With CHGNet 0.3.0 (machine-learned potential), we obtain for Ag2 In1 Sb1 Se4 (I-4m2, #119) (biaxial ε_∥ = -1%, (001) plane) a volume of 23.8 Å³/atom.
With rVV10, we obtain for Br1 Lu1 O1 (Pmmn, #59) (remark: doubtful) a hole mass (harmonic mean over directions) of 1.660 m_e.
With mBEEF, we obtain for PdO2F5 (P1) a density of states within about 0.2 eV of the Fermi level of 0.679 states/eV per atom.
With r2SCAN meta-GGA, we obtain for As2 In3 N1 (P3m1, #156) a density of 5.888 g/cm³, a mean distance to the nearest neighbour of 2.406 Å, a lattice constant a of 4.053 Å, a lattice constant c of 20.15 Å and a mean distance from the In site to its first shell of neighbours of 2.480 Å.
Calculations on Al5 Cr1 Mn2 (I4/mmm, #139) with HSE06 hybrid DFT yield a magnetic moment of 1.26 μB/atom.
With LAK, we obtain for CsCl-type PdIn (biaxial ε_∥ = -3%, (111) plane) a volume of 18.2 Å³/atom.
Calculations on C1 Nb2 (P-3m1, #164) with AM05 yield a density of states within about 0.2 eV of the Fermi level of 0.482 states/eV per atom.
With GGA-PBEsol, we obtain for Ge1 Pb1 Si3 (Imm2, #44) (lattice parameters set to SnGeSi3 values) a density of states within about 0.2 eV of the Fermi level of 0.044 states/eV per atom.